NbW5Mo2 (C2/m), neutral H interstitial, 24-atom cell | DFT-r2SCAN | largest shift of a host atom: 0.061 Å
triclinic GaPO2S2 (P1, #1), neutral Cu_i, 36-atom supercell | DFT-HSE06 | largest shift of a host atom: 0.732 Å
Nb2MoRu (Fm-3m), neutral N interstitial, 32-atom cell | DFT-r2SCAN | largest shift of a host atom: 0.357 Å
trigonal Zr6PtGe2 (P31m, #157), neutral Pt_i, 27-atom supercell | DFT-r2SCAN | largest shift of a host atom: 0.741 Å
MgZn2SeTe2 (P3m1), neutral Zn interstitial, 24-atom cell | DFT-r2SCAN | largest shift of a host atom: 0.237 Å
trigonal Nb10Sn7 (P-31m, #162), neutral O_i, 34-atom supercell | DFT-r2SCAN | largest shift of a host atom: 0.397 Å
Ca3InN3 (Cmcm), neutral N interstitial, 28-atom cell | DFT-r2SCAN | largest shift of a host atom: 0.358 Å
Mg6ZnAl (C2/m), neutral Zn interstitial, 32-atom cell | DFT-r2SCAN | largest shift of a host atom: 1.299 Å
monoclinic RhIn4 (P2/m, #10), neutral In_i, 30-atom supercell | DFT-r2SCAN | largest shift of a host atom: 0.342 Å
tetragonal LaRuRhAs2 (I-4m2, #119), neutral Ru_i, 25-atom supercell | DFT-r2SCAN | largest shift of a host atom: 0.457 Å
tetragonal Ba2Al (I4/mmm, #139), neutral Ba_i, 27-atom supercell | DFT-r2SCAN | largest shift of a host atom: 1.951 Å
cubic Mg3Ni2Ga (Fd-3m, #227), neutral C_i, 24-atom supercell | DFT-r2SCAN | largest shift of a host atom: 0.051 Å
orthorhombic K2AuSb (Cmcm, #63), neutral K_i, 32-atom supercell | DFT-r2SCAN | largest shift of a host atom: 0.817 Å
monoclinic ordered InP0.8As0.2 (C2/m, #12), neutral O_i, 30-atom supercell | DFT-r2SCAN | largest shift of a host atom: 0.780 Å
monoclinic ordered GaTe0.375Se0.625 (Pm, #6), neutral Cu_i, 32-atom supercell | r2SCAN+D3(BJ) | largest shift of a host atom: 0.194 Å
monoclinic europium phosphate, neutral Eu_i, 24-atom supercell | DFT-PBEsol | largest shift of a host atom: 0.446 Å
tetragonal BaLaFeO4 (I4mm, #107), neutral Ba_La, 35-atom supercell | DFT-r2SCAN | largest shift of a host atom: 0.570 Å
rhombohedral Cd5Zn2Te7 (R3m, #160), neutral Te_i, 42-atom supercell | DFT-r2SCAN | largest shift of a host atom: 1.014 Å
orthorhombic ordered V3W0.5Mo0.5 (Amm2, #38), neutral H_i, 32-atom supercell | DFT-r2SCAN | largest shift of a host atom: 0.087 Å
triclinic Al7P3As4 (P1, #1), neutral H_i, 28-atom supercell | DFT-r2SCAN | largest shift of a host atom: 0.391 Å
cubic Ti3AuC (Pm-3m, #221), neutral Au_i, 40-atom supercell | DFT-r2SCAN | largest shift of a host atom: 1.176 Å
Sc2HfIr9 (P4/mmm), neutral B interstitial, 24-atom cell | DFT-r2SCAN | largest shift of a host atom: 0.142 Å
trigonal La6RhSn2 (P31m, #157), neutral H_i, 27-atom supercell | DFT-r2SCAN | largest shift of a host atom: 1.123 Å
triclinic LaCu2Zn10 (P-1, #2), neutral O_i, 26-atom supercell | DFT-r2SCAN | largest shift of a host atom: 0.178 Å
tetragonal TiV5Sn2 (P-4m2, #115), neutral Vac_Ti, 32-atom supercell | DFT-r2SCAN | largest shift of a host atom: 0.137 Å
hexagonal Nb2GaN (P6_3/mmc, #194), neutral B_i, 32-atom supercell | DFT-PBEsol | largest shift of a host atom: 0.280 Å
tetragonal LuPd2Si2 (I4/mmm, #139), neutral Pd_i, 25-atom supercell | DFT-r2SCAN | largest shift of a host atom: 0.483 Å
cubic PdCu4Sb (F-43m, #216), neutral N_i, 24-atom supercell | DFT-r2SCAN | largest shift of a host atom: 0.430 Å
orthorhombic In2Ga2P3As (Amm2, #38), neutral O_i, 32-atom supercell | DFT-r2SCAN | largest shift of a host atom: 0.465 Å
rhombohedral La8GeSe4S3 (R-3m, #166), neutral Ge_i, 32-atom supercell | DFT-r2SCAN | largest shift of a host atom: 2.384 Å
tetragonal Cs3GeF7 (P4/mbm, #127), neutral Cs_i, 44-atom supercell | DFT-r2SCAN | largest shift of a host atom: 1.232 Å
rhombohedral Au4InP10 (R3m, #160), neutral N_i, 30-atom supercell | DFT-r2SCAN | largest shift of a host atom: 0.557 Å